First-principles data

crystal	space group	system	method	result	expt.
Cu3P	P-3c1	-	DFT (PBE)	lattice constant a 6.996 Å; lattice constant c 7.208 Å	a = 6.94, c = 7.14 Å (D0_21)
Ba3ZrSn2O9	P4/mmm	La atom occupying a Ba lattice site (site 1 of 2), on 1 of 6 sublattice sites	DFT (PBEsol)	lattice constant a 4.168 Å; lattice constant c 12.49 Å; mean distance from the doped site to its 12 nearest neighbours 2.865 Å; change in volume per atom 0.917 %	-